Simulation summary

- bare platinum(111), H2O adsorbed on a full inhibitor layer of butanethiol (bound by BuSH → C4H9S* + ½ H2; 5.4 per nm²), 1.67 nm² cell: r2SCAN+rVV10 (remark: the reference surface relaxed to a lower form) nearest-neighbour distance from the molecule's H to surface S 2.40 angstrom, net molecular charge in the adsorbed state (Bader partitioning) -0.05 e
- bare copper(111), H2O adsorbed on a full inhibitor layer of diethyl sulfide (bound by Et2S → C4H9S* + ½ H2; 2.7 per nm²), 1.48 nm² cell: r2SCAN+rVV10 nearest-neighbour distance from the molecule's H to surface S 2.43 angstrom, net molecular charge in the adsorbed state (Bader partitioning) -0.07 e